Simulation summary

LAK on r2SCAN geometries gives an O atom (bonded to 1 In and 2 Ga; 3.63 Å from the defect) at an O vacancy holding two H (charge 0; as two H on metals; the missing O was bonded to 2 Ga and 2 Zn; nearest metals Ga at 1.8 Å, Zn at 2.1 Å, Ga at 2.7 Å, Zn at 2.7 Å and Zn at 3.6 Å) in low-density amorphous InGaZnO₄ (5.24 g/cm³) (remark: such values missed their lab check; a learned potential made the glass; includes a lasting rearrangement of the glass) a NQCC C_Q for ¹⁷O of 4.63 MHz.
transition-state theory on rev-vdW-DF2//r2SCAN+rVV10 predicts that the reaction O-H* + Mo(C6H6)2 → O-Mo(C6H6)(C6H6·H)* on amorphous SiO2 with 4.1 OH per nm² (1.45 nm² cell, gas at 10 Pa) (remark: this method missed its lab check on sticking probabilities; a lower path may exist; one patch of a glass that a learned potential made; the slab has a lower form) has an activation energy of the reaction from the adsorbed state, from the local Arrhenius slope at 250 °C of 0.81 eV, a log k (base 10, k in s⁻¹) for the surface reaction from the adsorbed state at 250 °C of 4.5 and a lg(k_rev/s⁻¹), T = 250 °C of 5.4.